Calculated properties

compound; symmetry; case; functional; remark; result
beta-Si₃N₄; -; pair made of a P dopant on a Si site and a B dopant on a Si site (P(Si)–B(Si)), +1 charge state, S = 1/2, symmetry close to C1; HSE06; -; "net unpaired spin on all boron atoms combined -0.01 electrons; net unpaired spin on all nitrogen atoms combined 1.01 electrons; net unpaired spin on all phosphorus atoms combined 0.00 electrons; net unpaired spin on all silicon atoms combined 0.00 electrons"
Si; -; pair made of a Cr interstitial defect and B on a lattice site (Crᵢ–B(Si)), +1 charge state, spin-2, near-Cs symmetry; DD-PBE0 on HSE06 geometries; -; "net unpaired spin on all boron atoms combined 0.02 electrons; net unpaired spin on all chromium atoms combined 3.20 electrons; net unpaired spin on all silicon atoms combined 0.78 electrons"
4H-SiC; P63mc; B on C's site next to interstitial H, 4H polytype, charge -1, spin 1/2, on the quasi-cubic site of C, about Cs symmetry; r2SCAN on HSE06 geometries; this charge is never the stable one; "net unpaired spin on all boron atoms combined 0.08 electrons; net unpaired spin on all carbon atoms combined 0.27 electrons; net unpaired spin on all hydrogen atoms combined 0.15 electrons; net unpaired spin on all silicon atoms combined 0.50 electrons"
hafnon (HfSiO₄); -; B dopant on a Si site (B(Si)), charge state 0, total spin 1/2, point group approx. Cs; PBEsol on HSE06 geometries; -; "net unpaired spin on all boron atoms combined -0.01 electrons; net unpaired spin on all hafnium atoms combined -0.02 electrons; net unpaired spin on all oxygen atoms combined 1.04 electrons; net unpaired spin on all silicon atoms combined 0.00 electrons"
GaN; -; pair made of a N interstitial and a B dopant on a Ga site (Nᵢ–B(Ga)), +1 charge state, spin-1, near-Cs symmetry; DD-PBE0 on HSE06 geometries; -; "net unpaired spin on all boron atoms combined 0.06 electrons; net unpaired spin on all gallium atoms combined 0.12 electrons; net unpaired spin on all nitrogen atoms combined 1.82 electrons"
alpha-quartz SiO₂; -; pair made of a Cu interstitial defect and a B dopant on a Si site (Cuᵢ–B(Si)), +1 charge state, S = 1/2, symmetry close to C1; r2SCAN on HSE06 geometries; -; "net unpaired spin on all boron atoms combined 0.00 electrons; net unpaired spin on all copper atoms combined 0.68 electrons; net unpaired spin on all oxygen atoms combined 0.32 electrons; net unpaired spin on all silicon atoms combined 0.01 electrons"
BN; F-43m; vacancy of B next to a vacancy of N, charge -1, spin 1/2, about Cs symmetry; PBEsol on HSE06 geometries; -; "net unpaired spin on all boron atoms combined 0.03 electrons; net unpaired spin on all nitrogen atoms combined 0.97 electrons"
m-HfO₂; -; B dopant on a Hf site (B(Hf)), net charge +1, spin quantum number 1, approx. C1 local symmetry; HSE06; a lower, rearranged state exists; "net unpaired spin on all boron atoms combined 0.00 electrons; net unpaired spin on all hafnium atoms combined -0.06 electrons; net unpaired spin on all oxygen atoms combined 2.06 electrons"
sinoite (Si₂N₂O); -; pair made of a H interstitial defect and a B dopant on a Si site (Hᵢ–B(Si)), +1 charge state, S = 1/2, symmetry close to C1; PBEsol on HSE06 geometries; -; "net unpaired spin on all boron atoms combined -0.01 electrons; net unpaired spin on all hydrogen atoms combined 0.00 electrons; net unpaired spin on all nitrogen atoms combined 0.86 electrons; net unpaired spin on all oxygen atoms combined 0.14 electrons; net unpaired spin on all silicon atoms combined 0.00 electrons"